DFT results

[r2SCAN+rVV10] isolated slab with 5 metal-atom layers built from bulk P21/c HfO₂ in the (111) orientation, with 1 × (O replaced by 2 F) on each face per 49 Å² cell (remark: not checked against measurements; the k-mesh can miss a band edge): ionisation energy (mean of both faces) = 7.91 eV, electron affinity (mean of both faces) = 3.32 eV, theoretical band gap (counting any surface states) = 4.6 eV
[one-shot HSE06 on r2SCAN+rVV10 orbitals and geometries] isolated slab with 6 metal-atom layers built from bulk P21/c ZrO₂ in the (100) orientation, with 2 NH3 taken up on each face per 28 Å² cell (remark: not checked against measurements; sensitive to the arrangement of H; the k-mesh can miss a band edge): ionisation energy (mean of both faces) = 5.28 eV
[HSE06 on r2SCAN+rVV10 geometries] a free-standing (010) film of 6 cation layers cut from monoclinic (P21/c) Hf0.5Zr0.5O2, Hf and Zr in alternate planes, in-plane lattice relaxed, with areas as cut, bare (remark: this method missed its lab check; the k-mesh can miss a band edge): ionisation energy (from the bulk band edge, face with the higher vacuum level) = 8.90 eV, ionisation energy (from the bulk band edge, face with the lower vacuum level) = 8.87 eV